Simulation summary

formula & space group & system & functional & valence-band deformation potential [eV] \\
\hline
Te$_2$Se & P2$_1$/c & temperature: 300, bands: hse06, carriers: holes, doping: 19 & strained cells' levels (r2SCAN, without spin-orbit coupling) & 1.8 \\
cinnabar-type HgTe & - & temperature: 300, bands: hse06, carriers: holes, doping: 19 & strained cells' levels (r2SCAN, without spin-orbit coupling) & 2.1 \\
HgCd$_2$ZnSb$_4$ & P2$_1$ & temperature: 600, bands: hse06, carriers: holes, doping: 19 & strained cells' levels (r2SCAN, without spin-orbit coupling) & 2.2 \\
AgGa$_5$S$_8$ & P-42m & - & strained cells' levels (r2SCAN, without spin-orbit coupling) & 2.4 \\
Ru$_2$HfSi & Fm-3m & temperature: 600, bands: hse06, carriers: holes, doping: 19 & strained cells' levels (r2SCAN, without spin-orbit coupling) & 3.1 \\
Pb$_8$S$_{11}$ & C2 & temperature: 300, bands: hse06, carriers: holes, doping: 19 & strained cells' levels (r2SCAN, without spin-orbit coupling) & 2.9 \\
beta-Ga2Se3 & Cc & - & strained cells' levels (r2SCAN, without spin-orbit coupling) & 2.0 \\
NaSrHgBi & P42/mmc & - & strained cells' levels (r2SCAN, without spin-orbit coupling) & 2.5 \\